Simulation summary

| formula | symmetry | functional | real part of the relative permittivity at 633 nm | imaginary part of the relative permittivity at 633 nm |
|---|---|---|---|---|
| Ba2SrSnO | No. 74 | r2SCAN+rVV10 | 5.9 | 11 |
| Ag3In2SbSe6 | No. 164 | r²SCAN | 12 | 12 |
| Ca3Cu7Si4 | No. 12 | r²SCAN | 0.58 | 19 |
| TbPt2Si | Pnma | r²SCAN | 6.7 | 21 |
| Ba2Zn4SnSi3 | P4mm | r²SCAN | 8.7 | 21 |
| Hf2FeGa | No. 123 | r²SCAN | 12 | 22 |
| Y5SnBi4 | No. 87 | r2SCAN+rVV10 | 5.5 | 9.2 |
| Sr2Au3Zn5 | No. 115 | r²SCAN | -13 | 16 |
| TaNb3Mo4 | Pmmm | r²SCAN | -3.6 | 19 |
| HfRh5Zn4 | No. 123 | r²SCAN | -0.45 | 16 |
| Mg8Pd2In | C2/m | r²SCAN | -23 | 21 |
| Mg5InSn4 | No. 123 | r²SCAN | -18 | 3.2 |
| La4Ir3Ga | No. 25 | r²SCAN | 1.8 | 24 |
| Ba3Pd8Bi | No. 160 | r²SCAN | 4.7 | 17 |
| Mg3Ni6Si5 | No. 59 | r²SCAN | -2.4 | 15 |
| Nb14MoPt | No. 123 | r²SCAN | -10 | 29 |